Calculated properties

amorphous In-Ga-Zn-O (In:Ga:Zn = 1:1:2), Zn atom (bonded to 4 O; 3.83 Å from the defect) at interstitial H (charge -1; as H on metal; nearest metals Zn at 1.6 Å, In at 1.9 Å, Ga at 2.5 Å, Ga at 3.0 Å and Ga at 3.4 Å); LAK on r2SCAN geometries (remark: such values missed their lab check; a learned potential made the glass; usually not the lowest form at this charge; includes a lasting rearrangement of the glass); nuclear quadrupole coupling constant C_Q of ⁶⁷Zn: -9.4 MHz
amorphous In-Ga-Zn-O (In:Ga:Zn = 1:2:1), Zn atom (bonded to 4 O at 1.93 to 2.03 Å), defect-free, quenched sample 7; LAK on r2SCAN geometries (remark: such values missed their lab check; a learned potential made the glass); nuclear quadrupole coupling constant C_Q of ⁶⁷Zn: 17.3 MHz